Simulation summary

Task: estimate the r²SCAN result for in-plane F diffusion along the coincidence interface between Ir(111) and Si-terminated 3C-SiC(111) (coincidence-site match of 4:3 surface cells, θ = 30°, SiC strain 1.9%, 1.9%) (remark: this method missed its lab check; an idealized interface).
Answer: vacancy-mediated migration barrier of substitutional F on Ir sites along [-101], as an F–vacancy pair 3.01 eV, vacancy-mediated migration barrier of substitutional F on Ir sites along [1-21], as an F–vacancy pair 3.01 eV, fluorine interstitial migration energy in the [-101] direction 0.89 eV and fluorine interstitial migration energy in the [1-21] direction 0.89 eV